Calculated properties

crystal & space group & theory & ε$_{1}$ at 633 nm & imaginary dielectric function ε$_{2}$(633 nm) \\
\hline
Sc3HfRh4 & R-3m & r2SCAN meta-GGA & -3.8 & 11 \\
Sr$_{2}$Zn$_{3}$ & Cmce & r2SCAN meta-GGA & -13 & 12 \\
Sc$_{2}$MgGa$_{2}$ & P4/mbm & r2SCAN meta-GGA & -5.7 & 17 \\
Nb$_{2}$VFe$_{3}$ & P6$_{3}$/mmc & r2SCAN meta-GGA & -2.6 & 32 \\
SrAuIn$_{2}$ & P2$_{1}$/m & r2SCAN meta-GGA & -3.0 & 25 \\
Y$_{3}$Pd$_{7}$Si$_{4}$ & C2/m & r2SCAN meta-GGA & -0.71 & 16 \\
YNi$_{4}$In & Cmmm & r2SCAN meta-GGA & -9.8 & 18 \\
Zr$_{4}$PtGa$_{3}$ & Pmm2 & r2SCAN meta-GGA & -1.2 & 17 \\
Sc4Rh2CuGa & R-3m & r2SCAN meta-GGA & -1.2 & 6.8 \\
SrCaB12 & Fm-3m & r2SCAN meta-GGA & 10 & 0.14 \\
ScMnB4 & P6/mmm & r2SCAN meta-GGA & 2.7 & 16 \\
IrPtZn$_{4}$Ge$_{2}$ & P$\bar{6}$m2 & r2SCAN meta-GGA & 6.3 & 18 \\
Sc$_{5}$As$_{4}$S & Immm & r2SCAN meta-GGA & 10 & 10 \\
Rh$_{4}$Zn$_{2}$InGa & P4/mmm & r2SCAN meta-GGA & 1.8 & 18 \\
La$_{8}$CO$_{4}$N$_{3}$ & R$\bar{3}$m & r2SCAN meta-GGA & 0.81 & 2.0 \\
Pd2HfGa & Pmmn & r2SCAN meta-GGA & 6.3 & 23 \\